Simulation summary

DFT-PBEsol gives Ba₂CaF₆ [Immm] a static dielectric constant of 10.1. optB86b-vdW gives Ca₂Pt₃Au₃Al₄ [Cmmm] (remark: doubtful: the cell and its end members may not have kept one structure) an energy of mixing from CaPt3Al2 and CaAu3Al2 in the P6/mmm structure of 23.12 meV/atom. r2SCAN+D3(BJ) predicts that BiSb₃Se₆ [Pm] has a lowest optical phonon at the zone centre (negative if imaginary) of 42.69 cm⁻¹. DFT-PBEsol gives Sc₂TaPt₃ [Immm] a density of states within about 0.2 eV of the Fermi level of 0.534 states/eV per atom, a shear modulus (Hill average) of 54.34 GPa, a Young's modulus (Hill average) of 147.2 GPa, a Poisson's ratio (Hill average) of 0.355, a longitudinal speed of sound in a polycrystal of 4.265 km/s and a transverse speed of sound in a polycrystal of 2.024 km/s.